r2SCAN run on tetragonal Mg-Pt-Au compound Mg5Pt4Au [P4/mmm, no. 123] finished: E_f = -0.85 eV/atom
r2SCAN+U run on tetragonal Mn5Si3O12 [I4_1/a, no. 88] finished: E_f = -2.51 eV/atom